{"formula": "PdSn6Bi2", "sg": "P31m", "xc": "DFT (PBEsol)", "average DOS within approximately ±0.4 eV of the Fermi level [states/eV per atom]": 0.457}
{"formula": "TaW5Mo2", "sg": "No. 55", "xc": "HISS", "average DOS within approximately ±0.4 eV of the Fermi level [states/eV per atom]": 0.290}